NH₂NH(ad) on a Ru(0001) slab preloaded with 1.3 C5H4Et groups per nm², lateral cell area: 1.59 nm²
functional: RPBE//rev-vdW-DF2
remark: the same calculation in rev-vdW-DF2 missed its lab check on clean surfaces
formation energy relative to NH₃(g) and H₂(g): 1.31 eV

an O vacancy holding one H in amorphous InGaZnO4 of low density (5.24 g/cm³), mean over sites, Fermi level at the conduction band minimum, against ½O2 and ½H2
functional: HSE06 (relaxed in HSE06)
remark: a learned potential made the glass; not checked against measurements
formation energy in charge state +1: 3.33 eV

MoBr₂(ads) on Mo(111)
functional: r²SCAN+rVV10//rev-vdW-DF2
remark: the same calculation in rev-vdW-DF2 missed its lab check
formation energy, ΔE_form, using solid Mo, HBr gas and H₂ gas as references: -4.83 eV